In2Ga3As4Sb (Cm) | DFT-PBEsol | minimum distance between any two atoms 2.453 Å
GeSiO₄ (I4̄), Sb on the Si site, 1 in 5 | PBE+D3(BJ) | net spin magnetization integrated over the cell 1 μB | largest local magnetic moment (spin contribution) 0.125 μB